Calculated properties

Compound; Case; Functional; Remark; Result
single Al-for-Si substitution in the terminating Co/Si plane of CoSi(100); -; rev-vdW-DF2; "this method missed its lab check on pure metals; the clean slab may be magnetic"; reaction energy ΔE for host + Al(s) → Al-substituted host + Si(s) 0.16 eV
Br in place of one Ru atom in the top plane of the Ru(10-11) surface; Br relaxes off the site; r²SCAN+rVV10 on rescaled rev-vdW-DF2 geometries; the same calculation in rev-vdW-DF2 missed its lab check on pure metals; "E_f(Br_Ru) vs. HBr(g) − 0.5 H2(g) and solid Ru -1.24 eV; energy of the impurity at this site relative to the same kind of site 4.4 Å deep (negative means more stable here) -5.78 eV"
S_Rh in the outermost atomic layer of Rh(111); S shifts off the site during geometry optimization; rev-vdW-DF2; this method missed its lab check on pure metals; "substitution energy of S for Rh (S referenced to gas-phase H2S minus H2, Rh to solid Rh) -0.75 eV; energy of the impurity at this site relative to the same kind of site 4.3 Å deep (negative means more stable here) -1.77 eV"
Br substituting for one Mo atom at a depth of 0.7 Å in Mo(111); Br shifts off the site during geometry optimization; BEEF-vdW on rescaled rev-vdW-DF2 geometries; the same calculation in rev-vdW-DF2 missed its lab check on pure metals; "E_f(Br_Mo) vs. HBr(g) − 0.5 H2(g) and solid Mo -1.00 eV; energy of the impurity at this site relative to the same kind of site 5.2 Å deep (negative means more stable here) -5.17 eV"
Si in place of one Ti atom 0.2 Å below the Si/Ti-terminated Ti5Si3(0001) surface; -; RPBE on rescaled rev-vdW-DF2 geometries; "the same calculation in rev-vdW-DF2 missed its lab check on pure metals; a whole plane shifted sideways, so it may depend on the slab's size"; "reaction energy ΔE for host + Si(s) → Si-substituted host + Ti(s) 0.50 eV; energy of the impurity at this site relative to the same kind of site 5.1 Å deep (negative means more stable here) -1.77 eV"
one O atom filling a single Si vacancy in the top atomic layer of the Si-terminated (011) facet of PtSi; c > a > b cell setting, O does not stay on the site when relaxed; BEEF-vdW on rescaled rev-vdW-DF2 geometries; "the same calculation in rev-vdW-DF2 missed its lab check on pure metals; a host atom moved far off its site; metastable, as the impurity lies lower away from the site"; "substitution energy of O for Si (O referenced to gas-phase H2O minus H2, Si to solid Si) 1.06 eV; energy of the impurity at this site relative to the same kind of site 5.1 Å deep (negative means more stable here) -1.65 eV"
Co in place of one Ir atom 0.7 Å below the stepped Ir(211) surface; -; BEEF-vdW on rescaled rev-vdW-DF2 geometries; the same calculation in rev-vdW-DF2 missed its lab check on pure metals; "E_sub (Co replacing Ir, vs. solid Ir and FM solid Co) 0.06 eV; energy of the impurity at this site relative to the same kind of site 4.6 Å deep (negative means more stable here) -0.09 eV"
In_Nb defect 3.3 Å beneath the Si-terminated (10-12) surface of NbSi2; -; BEEF-vdW on rescaled rev-vdW-DF2 geometries; the same calculation in rev-vdW-DF2 missed its lab check on pure metals; "substitutional incorporation energy (In source: gaseous InH3 minus 3/2 H2, Nb sink: crystalline Nb) 1.98 eV; energy of the impurity at this site relative to the same kind of site 4.1 Å deep (negative means more stable here) -0.39 eV"
Al in place of one Si atom 2.3 Å below the Mo/Si-terminated tetragonal MoSi2(110) surface; -; rev-vdW-DF2; this method missed its lab check on pure metals; "reaction energy ΔE for host + Al(s) → Al-substituted host + Si(s) 0.24 eV; energy of the impurity at this site relative to the same kind of site 4.5 Å deep (negative means more stable here) 0.06 eV"
Ag occupying a single Si vacancy 3.1 Å below the δ-Ni2Si(100) surface with Ni termination; unit cell with b < a < c; r²SCAN+rVV10 on rescaled rev-vdW-DF2 geometries; "the same calculation in rev-vdW-DF2 missed its lab check on pure metals; the clean slab may be magnetic"; reaction energy ΔE for host + Ag(s) → Ag-substituted host + Si(s) 3.16 eV
Cl in place of one Si atom 5.1 Å below the Si-terminated C49-TiSi2(021) surface; axes a < c < b; RPBE on rescaled rev-vdW-DF2 geometries; "the same calculation in rev-vdW-DF2 missed its lab check on pure metals; the real surface would probably be partly covered by its own adatoms"; E_f(Cl_Si) vs. HCl(g) − 0.5 H2(g) and solid Si 3.19 eV
substitutional Pt at the Al site 4.2 Å below the Al/Ni-terminated NiAl(110) surface; -; rev-vdW-DF2; this method missed its lab check on pure metals; reaction energy ΔE for host + Pt(s) → Pt-substituted host + Al(s) 0.62 eV
I in place of one Si atom 3.3 Å below the Ni/Si-terminated NiSi(010) surface; axes b < a < c; rev-vdW-DF2; this method missed its lab check on pure metals; "E_f(I_Si) vs. HI(g) − 0.5 H2(g) and solid Si 3.27 eV; energy of the impurity at this site relative to the same kind of site 5.0 Å deep (negative means more stable here) -0.11 eV"
N_Ni defect 3.8 Å beneath the Si-terminated (111) surface of NiSi2; N shifts off the site during geometry optimization; BEEF-vdW on rescaled rev-vdW-DF2 geometries; "the same calculation in rev-vdW-DF2 missed its lab check on pure metals; a whole plane shifted sideways, so it may depend on the slab's size"; incorporation energy of N in place of Ni (N supplied by gaseous NH3 minus 3/2 H2, removed atom added to the ferromagnetic Ni crystal) 3.09 eV
one rhodium atom incorporated on the scandium sublattice of Al3Sc at 4.9 Å below the Al/Sc-terminated (111) face; -; BEEF-vdW on rescaled rev-vdW-DF2 geometries; the same calculation in rev-vdW-DF2 missed its lab check on pure metals; reaction energy ΔE for host + Rh(s) → Rh-substituted host + Sc(s) 0.90 eV
substitutional P at a lattice site 3.4 Å below the ferromagnetic Ni(100) surface; -; RPBE on rescaled rev-vdW-DF2 geometries; the same calculation in rev-vdW-DF2 missed its lab check on pure metals; "incorporation energy of P in place of Ni (P supplied by gaseous PH3 minus 3/2 H2, removed atom added to the ferromagnetic Ni crystal) -0.68 eV; energy of the impurity at this site relative to the same kind of site 5.2 Å deep (negative means more stable here) 0.03 eV"